| formula | symmetry | system | functional | remark | result |
|---|---|---|---|---|---|
| one Re atom on free-standing graphene with a six-atom hole (one ring) whose 6 rim atoms each carry one F | - | - | r2SCAN+rVV10 | this method missed its lab check; a lower state that displaces an atom of the sheet isn't counted | energy at the most stable site relative to bulk Re 7.09 eV; energy relative to an adatom on the pristine sheet at its deepest site -0.71 eV |
| amorphous-phase In2O3 | - | In atom (bonded to 5 O; 3.59 Å from the defect) at an O vacancy holding two H (charge 0; as two H on metals; the missing O was bonded to 4 In; nearest metals In at 2.0 Å, In at 2.1 Å, In at 2.9 Å, In at 3.2 Å and In at 3.6 Å) | LAK on r2SCAN geometries | such values missed their lab check, which had only other elements; a learned potential made the glass; the structure isn't a minimum in HSE06 | QCC C_Q for In-115 281 MHz |
| oxygen-vacancy–chlorine complex near the interface of an amorphous HfO2 film on amorphous In2O3 | - | at a depth of 1.0 Å in amorphous HfO2 from interface 1 | DFT-HSE06 | one site in one model; a lower structure may be missing; not checked against measurements | chlorine binding energy (positive when bound, relative to the free atom) for a midgap Fermi level in amorphous In2O3 1.81 eV; binding energy with respect to atomic Cl (positive = exothermic binding) at E_F = E_C of amorphous In2O3 2.82 eV |
| chlorinated rutile TiO2(110), with 2.6 terminal Cl and 2.6 bridging Cl per nm² | - | etch step *TiCl2 + HCl(g) → *TiCl2-Cl + H (on 1 O) (HCl splitting its H-Cl bond), at a site where one Ti atom starts bonded to O at 1.83, O at 1.84, O at 1.96, O at 2.01, Cl at 2.47, Cl at 2.50 Å, 1.15 nm² cell | RPBE//r2SCAN+rVV10 | not checked against measurements; a higher saddle may lie on the way; includes the strain of a crowded layer; other bonds change too; sensitive to the slab's thickness; the product isn't quite the equation's; the saddle covers only a later part of the step; the saddle covers only part of the step | reverse activation energy 0.64 eV |
| gas-phase reaction CHF3 → CF2 + HF | - | - | optB88-vdW//PBE0-D3(BJ) | the same calculation in ωB97M-V missed its lab check on main-group barriers | activation enthalpy ΔH‡ at 298 K, one step 257.8 kJ/mol |
| CH2C(CH2)C(CH2)CH2 adsorbate on RuAl(100), Al-terminated | - | - | rev-vdW-DF2 | - | d(C_ads–Al_surf), shortest 2.15 angstrom; maximum C-C bond length within the adsorbate 1.47 angstrom |
| amorphous phase of InGaZnO4 (270 K/ps quench) | - | O atom (bonded to 1 Ga and 2 Zn; 3.35 Å from the defect) at an O vacancy (charge +2; the missing O was bonded to 2 In and 1 Ga; nearest metals Ga at 2.1 Å, In at 2.4 Å, In at 2.8 Å, Ga at 3.5 Å and In at 3.8 Å) | HSE06 on r2SCAN geometries | such values missed their lab check; a learned potential made the glass; includes a lasting rearrangement of the glass; the sign means little, as η is near 1 | oxygen-17 quadrupolar coupling C_Q -5.45 MHz |
| amorphous SiO2 with 4.1 OH per nm² | - | reaction O-H* + GaCl3 → O-GaCl2* + HCl, 1.45 nm² cell, gas at 10 Pa | transition-state theory on rev-vdW-DF2//r2SCAN+rVV10 | this method missed its lab check on sticking probabilities; one patch of a glass that a learned potential made; the reference surface relaxed to a lower form; the slab has a lower form | log10 of the rate constant of the reverse reaction in s⁻¹ at 250 °C 12.4; log10 of the reaction probability at 250 °C -1.5 |
| a-HfO2 with a surface OH coverage of 6.7 per nm² | - | reaction O-H* + HfCp2Me2 → O-Hf(C5H5)2Me* + CH4 (HfCp2Me2 = bis(cyclopentadienyl)dimethylhafnium) at a full inhibitor layer of butanethiol (bound by BuSH + OH* → C4H9S* + H2O; 3.3 per nm²), less one molecule per cell,, 1.19 nm² slab cell, gas phase at 10 Pa | transition-state theory on HSE06-D3(BJ)//r2SCAN+rVV10 | not checked against measurements; one patch of a glass that a learned potential made; with estimated vibrations | E_A (Arrhenius) for volatile product desorption at 250 °C 0.02 eV; log10 of the desorption rate constant of the gaseous product in s⁻¹ at 250 °C 12.8 |
| complexation equilibrium [Ba(H2O)9]²⁺ + C2H4NO2⁻ ⇌ [Ba(C2H4NO2)(H2O)8]⁺ + H2O in water | - | ligand, in any protonation state: glycinate | PBE0-D3(BJ)/SMD//B3LYP-D4 with 12 explicit outer waters | the same calculation in ωB97M-V/SMD missed its lab check; the method's mean absolute error on like measurements is 2.2 log units | decadic logarithm of the complexation constant at 25 °C -0.1 |
| silicon | - | O_i–Zn_Si center, charge -1, spin 1/2, about Cs symmetry, nucleus: Si with 3 Si at 2.33 to 2.36 Å and 1 Zn at 2.36 Å, 3.46 Å from the atom with the most spin | DD-PBE0 on HSE06 geometries | the isotropic part lacks core polarization | isotropic part of the ²⁹Si hyperfine tensor -110 MHz; A_dip(²⁹Si) (A∥ = A_iso + 2A_dip) -16.0 MHz |
| wz-CoO(0001) with 5.7 bridging OH nm⁻², as a model of the native oxide on cobalt | - | reaction C6H6N* + H* → aniline at a full inhibitor layer of aniline (bound by aniline + OH* → C6H6N* + H2O; 3.6 per nm²), 1.40 nm² periodic slab model | r2SCAN+rVV10 | this method missed its lab check on layers' densities and losses; other bonds change too | ΔE_rxn to the separated products 1.97 eV; energy of desorption of the volatile product 1.38 eV |
| reaction Ti(N(CH3)2)4(g) + 3 Al(C2H5)3(g) → Al3Ti(s) + 4 CH3NCH2(g) + 9 C2H4(g) + 13/2 H2(g) | - | - | ωB97M-V with measured sublimation enthalpies and rev-vdW-DF2's formation energy of the solid | this method missed its lab check | enthalpy change of the reaction at 298 K 11.38 eV |
| bare (110) face of molybdenum | - | reaction MoO2Cl2 → MoOCl2* + O* at a full inhibitor layer of butanal (bound by butanal → C4H7O* + ½ H2; 5.9 per nm²), 1.54 nm² slab cell, gas phase at 10 Pa | transition-state theory on optB88-vdW//r2SCAN+rVV10 | not checked against measurements; from a constrained structure, not a true saddle; the adsorbed precursor is ionized, so this holds only at about one per cell; the rate leaves out the wait in a deeper state, so may be far too fast; the top may be a constrained point on the way into the layer; with estimated vibrations | log10 of the site-normalised net rate (s⁻¹) at 250 °C, parallel reactions not considered -7.3; log10 of the site-normalised net rate (s⁻¹) at 400 °C, parallel reactions not considered -6.1; log10 of the site-normalised net rate (s⁻¹) at 550 °C, parallel reactions not considered -7.1 |
| 4H-silicon carbide | #186 | point defect Te_C, 4H, C(k) site, neutral charge state, defect concentration 1×10²⁰ cm⁻³ | HSE06 (partly with r2SCAN force constants) + T-matrix and Boltzmann transport | the same calculation in r2SCAN missed its lab check; from a small supercell, whose images affect the defect strongly | mean phonon scattering rate at 2 THz due solely to defect-induced IFC changes 0.12 ns⁻¹; mean phonon scattering rate at 3 THz due solely to defect-induced IFC changes 0.68 ns⁻¹; mean phonon scattering rate at 4 THz due solely to defect-induced IFC changes 2.7 ns⁻¹; mean phonon scattering rate at 6 THz due solely to defect-induced IFC changes 67 ns⁻¹; mean phonon scattering rate at 8 THz due solely to defect-induced IFC changes 160 ns⁻¹; mean phonon scattering rate at 12 THz due solely to defect-induced IFC changes 120 ns⁻¹ |
| gas-phase reaction Hf(N(CH3)2)3Cp + HOSiH2OSiH2OH → Hf(OSiH2OSiH2OH)(N(CH3)2)3 + CpH | - | second reactant: a molecular model of a pair of neighbouring silanols; surface modeled: silica | ωB97X-D3(BJ) | - | bond length r(Hf–C) (reactant 1, reacting bond) 2.51 angstrom; MBO of the reacting Hf–C bond in reactant 1 1.60; atomic charge of Hf in the first reactant from Hirshfeld population analysis 0.63 e; d(H–O) of the reacting bond in the second reactant 0.97 angstrom; Mayer bond order (MBO) of the reactive H–O bond in the second reactant 0.93 |
| elementary reaction MoF6* → MoF5* + F* on Si-terminated MoSi2(112) (tetragonal phase) at a preadsorbed Si coverage of 16.9 nm⁻² | - | periodic surface cell of 1.24 square nanometres | r2SCAN+rVV10//rev-vdW-DF2 | this method puts whole depositions too far uphill; the layer rearranges into a lower form than its reference; the surface itself rearranges; an adsorbed state may be short-lived; a ligand has nearly left the adsorbed molecule; the layer has a lower arrangement that the search missed | ΔE of reaction with adsorbates at infinite separation -0.47 eV |
| amorphous In-Ga-Zn-O (In:Ga:Zn = 2:3:1) | - | O atom (bonded to 1 In, 1 Ga and 2 Zn at 1.90 to 2.15 Å), quenched structure 2, no defects | LAK on r2SCAN geometries | such values missed their lab check; a learned potential made the glass | oxygen-17 quadrupolar coupling C_Q 2.77 MHz |
| freestanding HfO2 membrane with (001) faces and 6 cation layers, derived from the monoclinic P21/c polymorph | - | 2×1 cell, bare, doped with 1 Si for Hf per 53 Å² cell, dopants in the second cation layer | r2SCAN+rVV10 | not checked against measurements | ΔE_sol (reactant α-cristobalite, product m-HfO2) 1.232 eV per Si; doping-induced change in the vacuum level difference (dopant-side surface minus opposite surface) -0.23 eV |
| polar o-ZrO2 co-doped on the cation sublattice with In (6.25%) and Ta (6.25%) | - | no applied stress, Zr28In2Ta2O64 quasirandom supercell (one configuration), homogeneous reversal via polar-spacer layer interchange | DFT-PBEsol | the same calculation in r2SCAN+rVV10 missed its lab check; another path to the same state is lower; real films switch at far lower fields | intrinsic coercive field from the maximum slope of the switching path, forward 13.6 MV/cm; E_c,int from the path's maximum slope, backward direction 13.4 MV/cm |
| coincidence interface of Cu(111) with O-terminated α-Al2O3(0001) | - | 13:4 surface unit cells, twist angle 13.9°, in-plane strain in Al2O3 of -4.2% and -4.2% | DFT-PBEsol | not checked against measurements; an idealized interface; the partner is strained, as a thick film wouldn't be; the bare oxygen-rich face may have a lower form; its electronic or magnetic state is unsure | work of cleaving inside the Cu, leaving its interfacial layer attached 3.31 J/m² |
| gaseous Hf(NMe2)2(OiPr) | - | name: bis(dimethylamido)(isopropoxo)hafnium | binary-encounter-Bethe (BEB) theory on Hartree-Fock orbitals with an ωB97M-V threshold | not checked against measurements; Hartree-Fock's electronic state may differ from DFT's | total electron-impact ionization cross section at 8 eV 0.775 Å²; total electron-impact ionization cross section at 10 eV 1.54 Å²; total electron-impact ionization cross section at 12 eV 2.61 Å²; total electron-impact ionization cross section at 15 eV 4.98 Å²; total electron-impact ionization cross section at 20 eV 11.0 Å²; total electron-impact ionization cross section at 30 eV 20.1 Å² |
| amorphous Y2O3 on amorphous SiO2 | - | O atom (bonded to 5 Y at 2.17 to 2.79 Å; 5.0 Å into the amorphous Y2O3 from the interface) in a stack | PBEsol ΔSCF on HSE06 geometries | atoms' shifts narrowly missed their lab check; one small model of the interface | O 1s XPS peak shift towards higher binding energy from the average position inside the amorphous Y2O3 0.28 eV; initial-state contribution to the O 1s core-level shift relative to the mean line inside the amorphous Y2O3 0.31 eV; final-state contribution to the O 1s core-level shift relative to the mean line inside the amorphous Y2O3 -0.03 eV |
| reaction CCHCHCCHC* → CCHCHC* + CHC* on C49-TiSi2(021) | - | - | non-spin-polarized r2SCAN+rVV10//rev-vdW-DF2 in VASP | the same calculation in rev-vdW-DF2 missed its lab check; these minima needn't be the lowest | forward activation energy from the local minimum immediately preceding the transition state 1.143 eV; reverse activation barrier from the local minimum immediately after the transition state 0.117 eV |
| short-circuited thin-film capacitor of (001)-oriented P4mm BaTiO3 contacted by the RuO2 planes of two SrRuO3(001) electrodes | - | 25 cation planes thick, ending in BaO, cubic perovskite SrRuO3 strained to fit the film, abrupt single-domain model, at the interface that the polarization points away from | r2SCAN+rVV10 | not checked against measurements | area-normalised count of contacts from film barium to electrode ruthenium 25.4 per nm²; minimum d(Ba–Ru) across the interface (film Ba, electrode Ru) 3.45 angstrom; mean contact distance between the film's barium and the electrode's ruthenium atoms 3.45 angstrom; area-normalised count of contacts from film barium to electrode strontium 6.4 per nm²; minimum d(Ba–Sr) across the interface (film Ba, electrode Sr) 3.97 angstrom; mean contact distance between the film's barium and the electrode's strontium atoms 3.97 angstrom |
| gas-phase dissociative ionization e⁻ + iBu → CH3CH(CH)CH3 + H⁺ + 2 e⁻ | - | parent molecule: isobutyl radical | PBE0-D3(BJ)//ωB97X-D3(BJ) | not checked against measurements | thermodynamic threshold energy at 0 K 18.13 eV |
| interstitially incorporated N2 molecule in amorphous gallium-zinc oxide (Ga:Zn molar ratio of 5:1) | - | site: beside a void, form at q = 0: N2 molecule, metal bonds: none on either N, E_C − E_F = 0 eV, reference: N2(g) | HSE06 (relaxed in HSE06) | a learned potential made the glass; not checked against measurements; without dispersion; one site in one model | E^f (q = 0) 1.34 eV |
| a-In-Zn-O (cation ratio In:Zn = 2:1) | - | O atom (bonded to 1 In and 3 Zn; 2.49 Å from the defect) at an O vacancy (charge +2; the missing O was bonded to 1 In and 3 Zn; nearest metals Zn at 2.0 Å, Zn at 2.0 Å, Zn at 2.3 Å, In at 2.7 Å and In at 3.3 Å) | DFT-r2SCAN | such values missed their lab check; a learned potential made the glass | oxygen-17 quadrupolar coupling C_Q 2.52 MHz; electric-field-gradient (EFG) asymmetry η 0.64 |
| cubic cobalt monosilicide | #198 | freestanding nanowire (growth direction [100], diameter 0.43 nm), 6 atoms per unit cell, composition Co3Si3 | DFT-r2SCAN | not checked against measurements; partly reconstructed from the ideal cut; magnetic here, unlike the bulk, perhaps spuriously | energy per atom relative to the bulk crystal at 0 K 1.438 eV atom⁻¹; effective surface energy γ_eff at 0 K (excess energy per nominal area) 2.34 J/m² |
| InCl3 adsorbed at the bare (110) facet of NiAl | - | undissociated, 1.08 molecules/nm² | vdW-DF2 | the same calculation in r2SCAN+rVV10 missed its lab check; counts from the monomer, though the vapour can be largely dimers | adsorption energy (negative if bound) -2.03 eV |
| gas-phase dissociative ionization e⁻ + GaH2(OiPr) → GaH(OiPr) + H⁺ + 2 e⁻ | - | - | CCSD(T)//ωB97X-D3(BJ) | not checked against measurements | thermodynamic threshold energy at 0 K 17.02 eV |
| a single Na adatom on Co(0001) | - | - | RPBE | - | closest Co separation at the energetically most favourable adsorption site 2.90 angstrom; height above the topmost atom of the clean surface at the most stable adsorption site 2.57 angstrom; Bader charge at the preferred adsorption site 0.78 e; size of the adatom's Hirshfeld spin moment at its lowest-energy binding site 0.06 Bohr magnetons |